When substitutional Fe on the Ti site in rhombohedral BaTiO$_{3}$ (#160) (Δμ$_{i}$ = 0 for all elements, relative to the elemental phases) is calculated with HSE (remark: not converged with the cell's size; a hybrid suits this metal reservoir poorly; not checked against measurements), the formation energy with Fermi level at valence band top (charge +3) is 4.47 eV.
When an In atom (bonded to 5 O; 3.70 Å from the defect) at an O vacancy (charge 0; the missing O was bonded to 1 In, 1 Ga and 1 Zn; nearest metals Zn at 1.6 Å, Ga at 1.6 Å, In at 2.2 Å, Ga at 3.2 Å and Ga at 3.7 Å) in a-InGaZnO (In:Ga:Zn = 3:2:1) is calculated with LAK on r²SCAN geometries (remark: such values missed their lab check, which had only other elements; a learned potential made the glass), the quadrupole coupling C_Q of ¹¹⁵In is -112 MHz.
When the gas-phase reaction V(SiH3)Cl3 → VCl3 + SiH3 is calculated with CCSD(T)//PBE0-D3(BJ) (remark: not checked against measurements; the program warned about an electronic state), the bond dissociation enthalpy at 298 K is 150.5 kJ/mol.
We ran HSE06 ΔSCF on r²SCAN+rVV10 geometries on a Cl atom (in Cl3Si; bonded to Si, and to Hf of the surface) of the adsorbed product of the step SiCl4 → SiCl3* + Cl* on bare monoclinic HfO2(-111) (coverage 0.76 per nm²) (remark: not checked against measurements; the product may have lower forms) and found that its core-level Cl 2p3/2 binding-energy shift (relative to Cl bonded to Si in gaseous SiCl4) is -1.08 eV.
When a Si dangling bond (backed by two O and one Si) with Al in place of the Si near the interface of SiO2 on Si0.75Ge0.25(110) strained to Si (1.4 Å into the amorphous SiO2 from interface 1) is calculated with HISS (remark: one site in one model; shallow levels aren't counted), the stable charge across the gap of Si0.75Ge0.25 is 0.00 e.
We ran r²SCAN on B substituted for Si in the Σ5 (CSL) (210)[001] symmetric tilt grain boundary of Si (diamond structure) (substituting at Si site lying 1.9 Å from the boundary plane, total charge -1, one solute atom per 0.99 nm²) (remark: not checked against measurements; no finite-size charge correction) and found that its segregation energy from a substitutional site in bulk Si (negative if bound) is -0.13 eV.
When diffusion of interstitial Ar in rhodium silicide RhSi (#62) (stable site: Ar in place of Si, Si pushed out, slowest path, the [100] direction) is calculated with RPBE + harmonic transition-state theory on rescaled r²SCAN geometries and vibrations (remark: not checked against measurements; the small cell strains the interstitial, raising its energy; the small cell strains the saddle, raising its energy; one saddle of the network is mostly a move of host atoms, with an assumed prefactor; a lower path may have been missed; most of the impurity would be trapped at vacancies, so a measured diffusivity would be lower), the log10 of the diffusivity in m²/s (100 °C) is -27.1, the log10 of the diffusivity in m²/s (400 °C) is -17.7, the log10 of the diffusivity in m²/s (800 °C) is -13.4, the activation energy of diffusion (Arrhenius slope at 400 °C) is 1.55 eV and the log10 of the diffusion prefactor D0 in m²/s (400 °C) is -6.1.
We ran GGA-PBEsol on perovskite BaZrO$_{3}$ with 1 W substituting for Zr and 1 Ba vacancy per 8 formula units (minimum-energy arrangement found, unstressed, SG R3m, axes of the pseudocubic cell labeled a ≤ b ≤ c, single domain, T = 0 K, fixed strain) (remark: the same calculation in r2SCAN+rVV10 missed its lab check) and found that its mean static permittivity is 49.5, its static permittivity along a is 49.5, its static permittivity along b is 49.5 and its static permittivity along c is 49.5.
When an O atom (of a hydroxyl; neighbours Zn at 2.01 Å (which has 4 O), Zn at 2.01 Å (4 O), Ga at 2.03 Å (5 O); H at 0.997 Å; 1.0 Å from the defect) at interstitial H (charge +1; as a hydroxyl; nearest metals Zn at 2.3 Å, Zn at 2.4 Å, Ga at 2.5 Å, Zn at 2.6 Å and Ga at 2.7 Å) in a-InGaZnO (In:Ga:Zn = 1:3:6) (convolved with a 1 eV broadening function, energies calibrated on the observed peak of ZnO) is calculated with r²SCAN with half a core hole (remark: such values missed their lab check; a learned potential made the glass), the onset of the O K-edge absorption (where the cross-section reaches 0.25 Mb) is 533.95 eV, the centroid of the O K-edge absorption (over 528 to 548 eV) is 540.67 eV, the peak energy of the O K-edge absorption (1st of 2 peaks) is 536.7 eV and the peak energy of the O K-edge absorption (2nd of 2 peaks) is 540.7 eV.
When gaseous Zr(NHMe)(NMe2)3⁻ (doublet, anion of: tris(dimethylamido)(methylamido)zirconium) is calculated with ωB97X-D3(BJ) (remark: the ion is at best metastable), the Hirshfeld charge on the Zr atom is 0.49 e, the Hirshfeld charge on the methylamido ligand is -0.32 e, the least positive Hirshfeld charge on one dimethylamido ligand is -0.41 e, the most positive Hirshfeld charge on one dimethylamido ligand is -0.36 e, the Hirshfeld spin population on the Zr atom is 0.75 and the Hirshfeld spin population on the methylamido ligand is 0.04.
When substitutional Sb at a Si site of the coincidence interface joining Si-terminated CoSi$_{2}$(111) to N-terminated wurtzite AlN(000-1) (one solute per 1.10 nm² of interface, lattice-matched at 9:13 surface cells with a 13.9° twist, mismatch strain of 0.7% and 0.7% taken up by AlN) is calculated with GGA-PBEsol (remark: the same calculation in r2SCAN missed its lab check; an idealized interface, with no sites tried inside the AlN; the conductor would break within itself first), the Rice-Wang change in the work of separation per solute atom (negative if embrittling) (solute on the CoSi2 fracture surface) is -1.17 eV.
When a Ga atom (bonded to 5 O; to 4 O without the defect; 3.76 Å from the defect) at an O vacancy (charge +2; the missing O was bonded to 1 In and 2 Ga; nearest metals Ga at 2.5 Å, In at 2.7 Å, In at 3.4 Å, Ga at 3.6 Å and Ga at 3.7 Å) in non-crystalline In-Ga oxide of metal composition In:Ga = 1:5 is calculated with r²SCAN (remark: such values missed their lab check; a learned potential made the glass; includes a lasting rearrangement of the glass), the quadrupole coupling C_Q of ⁷¹Ga is 17.3 MHz and the field-gradient asymmetry η is 0.49.
We ran spin-polarized r²SCAN+rVV10 on geometries relaxed without spin on a shorted FeCAP made of (001)-oriented Pca21 Hf$_{0.5}$Zr$_{0.5}$O$_{2}$ and (111)-oriented, tantalum-terminated TaN electrodes (ordered alloy slab spanning 8 cation planes, NaCl-structure TaN constrained to the film's in-plane lattice, one domain, abrupt interfaces, 1/2 extra fluorine per outermost cation at the top interface, P referenced to cubic fluorite and pointing away from that interface) (remark: not checked against measurements; an electrode reconstructed; an electrode reconstructed in the reference capacitor; includes any change in the interface's reconstruction) and found that its energy change from the stoichiometric interface (relative to F2 at 0 K, uncorrected) is -4.29 eV per F added.
We ran PBEsol ΔSCF on HSE06 geometries on an O atom (bonded to 3 Zr at 2.08 to 2.19 Å; 2.8 Å from the defect's centre; 4.0 Å into the amorphous ZrO2 from the interface) at an O vacancy (charge +2; 5.5 Å into the amorphous ZrO2 from the interface) in a stack of a-ZrO$_{2}$ on a-Al$_{2}$O$_{3}$ (remark: atoms' shifts narrowly missed their lab check; one small model of the interface; includes a wider rearrangement of the stack) and found that its core-level O 1s binding-energy shift (relative to the same atom without the defect) is 0.05 eV, its initial-state part of the O 1s shift (relative to the same atom without the defect) is -0.07 eV and its final-state (screening) part of the O 1s shift (relative to the same atom without the defect) is 0.12 eV.
We ran r²SCAN ΔSCF on HSE06 geometries on a Hf atom (bonded to 5 O at 1.94 to 2.21 Å; 2.7 Å from the defect's centre; 1.3 Å into the monoclinic HfO2 from the interface) at interstitial H (charge +1; 0.5 Å into the amorphous SiO2 from the interface) in a stack of monoclinic HfO$_{2}$(001)/amorphous SiO$_{2}$ stack (remark: atoms' shifts narrowly missed their lab check; one small model of the interface; the frozen core made Hf's shifts 21% too large in test molecules) and found that its core-level Hf 4f binding-energy shift (relative to the same atom without the defect) is 1.01 eV.
When gaseous AlH(NH3) (name: amminehydridoaluminium) is calculated with binary-encounter-Bethe (BEB) theory on G0W0 levels//ωB97X-D3(BJ) (remark: not checked against measurements), the electron energy at the peak of the ionization cross section is 50 eV.